Simulation summary

| Formula | Symmetry | Case | Theory | Workfunction [eV] |
|---|---|---|---|---|
| Ge4C | R-3m | (11-20) surface, 7.4 Å film | vdW-DF2 | 4.86 |